PBE+D3(BJ) predicts that Cd2SSe (space group Cc) has a relative energy E_rel (reference: Pmc21 ordering) of 2.423 meV/atom.